First-principles data

[optPBE-vdW] Pt4Au (space group I4/m) (remark: doubtful: it includes the strain energy of another functional's geometry): formation energy = 0.06 eV/atom
[r²SCAN+SOC] LaRhGa (space group P-62m) (remark: doubtful: it includes the strain energy of another functional's geometry): formation energy = -0.85 eV/atom
[PET-MAD-S 1.6 (machine-learned potential)] SrMgAg2Zn2 (space group #164): formation energy = -0.24 eV/atom
[MACE-MPA-0 (machine-learned potential)] FePt2Pd2Ni3 (space group #10): formation energy = -0.04 eV/atom